First-principles data

## O-covered Mo(110) (0.50 ML, threefold sites, 2×1), surface Mo atom (bonded to H, 2 O and 10 Mo; 1.1 Å below the adsorbate-free surface's top heavy atom) beside reacted SiH3(NiPr2) (split into C6H16NSi (on O) and H (on Mo)), surface coverage 0.89 nm⁻²
RPBE ΔSCF on r2SCAN+rVV10 geometries results
remark: its lab check passed, but had no case like this; other products may be lower
Mo 3d5/2 core-level binding energy (CLBE, Fermi-level reference, aligned to one measured peak): 228.14 eV
Mo 3d5/2 relative binding energy (substrate line set to zero): 0.24 eV